| Crystal | Case | Functional | Remark | log10 A (s⁻¹), reaction from the adsorbed state, 250 °C | Common logarithm of the forward reaction rate coefficient (per second, from the adsorbed state) at 250 °C |
|---|---|---|---|---|---|
| amorphous SiO2 with 4.1 OH per nm², carrying the product of O-H* + MoO2Br2 → O-MoO2Br* + HBr | reaction MoO2Br* + H2 → MoHOBr(OH)*, 1.45 nm² cell, gas at 10 Pa | transition-state theory on r2SCAN+rVV10 | not checked against measurements; a lower path may exist; one patch of a glass that a learned potential made; the slab has a lower form; with estimated vibrations | 10.6 | -2.9 |